{"compound": "Os", "space_group": "P6₃/mmc", "system": "vacancy-assisted Mg migration, on Os's site, paired with a vacancy of Os", "method": "DFT-r2SCAN", "remark": "this method missed its lab check on differences between solutes", "activation energy for diffusion including vacancy formation, thermal equilibrium vacancies [eV]": 6.10, "Q at fixed vacancy concentration [eV]": 2.82}
{"compound": "Ti₂N", "space_group": "P4₂/mnm", "system": "vacancy-assisted Y migration, on Ti's site, paired with a vacancy of Ti, rich limits set by the pure elements or spontaneous vacancies, ignoring other compounds", "method": "PBEsol on r2SCAN geometries", "remark": "the same calculation in r2SCAN missed its lab check; diffusion in real samples may be far faster", "activation energy of diffusion with equilibrium vacancies, Ti-rich [eV]": 6.15, "activation energy of diffusion with equilibrium vacancies, N-rich [eV]": 3.94}
{"compound": "Mo3Si", "space_group": "Pm-3n", "system": "Li migration by the vacancy mechanism, on Mo's site, paired with a vacancy of Mo, rich limits set by the pure elements or spontaneous vacancies, ignoring other compounds", "method": "optB86b-vdW on r2SCAN geometries", "remark": "the same calculation in r2SCAN missed its lab check; diffusion in real samples may be far faster", "activation energy of diffusion with equilibrium vacancies, Mo-rich [eV]": 4.27, "activation energy of diffusion with equilibrium vacancies, Si-rich [eV]": 3.86}
{"compound": "TiB₂", "space_group": "P6/mmm", "system": "vacancy-assisted Hf migration, on Ti's site, paired with a vacancy of Ti, rich limits set by the pure elements or spontaneous vacancies, ignoring other compounds", "method": "optB86b-vdW on r2SCAN geometries", "remark": "the same calculation in r2SCAN missed its lab check; may not be converged with the cell's size; diffusion in real samples may be far faster", "activation energy of diffusion with equilibrium vacancies, Ti-rich [eV]": 11.72, "activation energy of diffusion with equilibrium vacancies, B-rich [eV]": 8.43}
{"compound": "TaN", "space_group": "P-62m", "system": "vacancy-assisted Mg migration, on Ta's site, paired with a vacancy of Ta, rich limits set by the pure elements or spontaneous vacancies, ignoring other compounds", "method": "DFT-r2SCAN", "remark": "this method missed its lab check; may not be converged with the cell's size; diffusion in real samples may be far faster", "activation energy of diffusion with equilibrium vacancies, Ta-rich [eV]": 7.22, "activation energy of diffusion with equilibrium vacancies, N-rich [eV]": 4.52}
{"compound": "Ta₂C", "space_group": "P-3m1", "system": "vacancy-assisted Pd migration, on Ta's site, paired with a vacancy of Ta, rich limits set by the pure elements or spontaneous vacancies, ignoring other compounds", "method": "DFT-r2SCAN", "remark": "this method missed its lab check; diffusion in real samples may be far faster", "activation energy of diffusion with equilibrium vacancies, Ta-rich [eV]": 8.03, "activation energy of diffusion with equilibrium vacancies, C-rich [eV]": 6.93}
{"compound": "NbN", "space_group": "P-6m2", "system": "Bi migration by the vacancy mechanism, on Nb's site, paired with a vacancy of Nb, rich limits set by the pure elements or spontaneous vacancies, ignoring other compounds", "method": "optB86b-vdW on r2SCAN geometries", "remark": "the same calculation in r2SCAN missed its lab check; diffusion in real samples may be far faster", "activation energy of diffusion with equilibrium vacancies, Nb-rich [eV]": 6.21, "activation energy of diffusion with equilibrium vacancies, N-rich [eV]": 3.54}
{"compound": "TiN", "space_group": "Fm-3m", "system": "Ga migration by the vacancy mechanism, on N's site, paired with a vacancy of N, rich limits set by the pure elements or spontaneous vacancies, ignoring other compounds", "method": "optB86b-vdW on r2SCAN geometries", "remark": "the same calculation in r2SCAN missed its lab check; diffusion in real samples may be far faster", "activation energy of diffusion with equilibrium vacancies, Ti-rich [eV]": 2.83, "activation energy of diffusion with equilibrium vacancies, N-rich [eV]": 5.34}
{"compound": "CoSi₂", "space_group": "Fm-3m", "system": "vacancy-assisted Ir migration, on Co's site, paired with a vacancy of Co, rich limits set by the pure elements or spontaneous vacancies, ignoring other compounds", "method": "RPBE on r2SCAN geometries", "remark": "the same calculation in r2SCAN missed its lab check; an upper bound; diffusion in real samples may be far faster", "activation energy of diffusion with equilibrium vacancies, Co-rich [eV]": 4.24, "activation energy of diffusion with equilibrium vacancies, Si-rich [eV]": 3.00}
{"compound": "ScAl", "space_group": "Pm-3m", "system": "vacancy-assisted Ti migration, on Sc's site, paired with a vacancy of Sc, rich limits set by the pure elements or spontaneous vacancies, ignoring other compounds", "method": "RPBE on r2SCAN geometries", "remark": "the same calculation in r2SCAN missed its lab check; the whole cell distorts, so it may depend on the cell's size; diffusion in real samples may be far faster", "activation energy of diffusion with equilibrium vacancies, Sc-rich [eV]": 2.44, "activation energy of diffusion with equilibrium vacancies, Al-rich [eV]": 1.58}
{"compound": "NiSi2", "space_group": "Fm-3m", "system": "Au migration by the vacancy mechanism, on Si's site, paired with a vacancy of Si, rich limits set by the pure elements or spontaneous vacancies, ignoring other compounds", "method": "optB86b-vdW on r2SCAN geometries", "remark": "the same calculation in r2SCAN missed its lab check; diffusion in real samples may be far faster", "activation energy of diffusion with equilibrium vacancies, Ni-rich [eV]": 1.52, "activation energy of diffusion with equilibrium vacancies, Si-rich [eV]": 2.01}
{"compound": "Mo₂C", "space_group": "Pbcn", "system": "vacancy-assisted Mg migration, on Mo's site, paired with a vacancy of Mo, axes a < c < b, rich limits set by the pure elements or spontaneous vacancies, ignoring other compounds", "method": "PBEsol on r2SCAN geometries", "remark": "the same calculation in r2SCAN missed its lab check; diffusion in real samples may be far faster", "activation energy of diffusion with equilibrium vacancies, Mo-rich [eV]": 5.68, "activation energy of diffusion with equilibrium vacancies, C-rich [eV]": 5.38}